Ti₂SrBaO₆ in Cm, #8, under uniaxial strain of -0.5% in the [010] direction by GGA-PBEsol -> strain energy Es 0.237 meV atom⁻¹, axial stress under uniaxial loading (tensile positive) -1.187 GPa
VGeSi in Fdd2, #43 by GGA-PBEsol -> mean atomic volume 13 Å3/atom